First-principles data

[r2SCAN+rVV10//rev-vdW-DF2] gaseous In2(C4H7O3)2(Me)4 in the saturated vapor over solid In2(C4H7O3)2(Me)4 (C4H7O3 has SMILES COC(=O)C(C)[O-]), molecular crystal, space group P1, 1 formula unit per primitive cell (remark: the same calculation in rev-vdW-DF2 missed its lab check on differences between like compounds; melting and decomposition are ignored; a very soft mode may overstate the entropy and pressure): mole fraction (at the temperature where the vapor pressure is 1 Torr) = 1
[r2SCAN+rVV10//rev-vdW-DF2] gaseous AlC8H22N3 in the saturated vapor over solid Al2(NHtBu)2(NMe2)4, molecular solid, space group: P21/c, formula units per primitive cell: 2 (remark: the same calculation in rev-vdW-DF2 missed its lab check on differences between like compounds; melting and decomposition are ignored): mole fraction (at the temperature where the vapor pressure is 1 Torr) = 4.9e-07
[r2SCAN-D4//rev-vdW-DF2] gaseous Zn2(C9H18NO)2(Et)2 in the saturated vapor over solid Zn2(C9H18NO)2(Et)2 (C9H18NO has SMILES CC1(C)CCCC(C)(C)N1[O-]), molecular crystal, space group P-1, Z = 1 per primitive cell, ordered model of a disordered crystal (remark: the same calculation in rev-vdW-DF2 missed its lab check on differences between like compounds; melting and decomposition are ignored; this method overstates metal-organics' vapor pressures, on average over tenfold): mole fraction (at the temperature where the vapor pressure is 1 Torr) = 0.99
[rev-vdW-DF2] gaseous SnC2H6S in the saturated vapor over solid Sn3(Me)6S3, molecular solid, space group: P21/c, formula units per primitive cell: 8 (remark: this method missed its lab check on differences between like compounds; melting and decomposition are ignored; this method overstates metal-organics' vapor pressures, on average over tenfold; this functional's sublimation energies depend on the pseudopotentials): mole fraction (at the temperature where the vapor pressure is 1 Torr) = 4.1e-14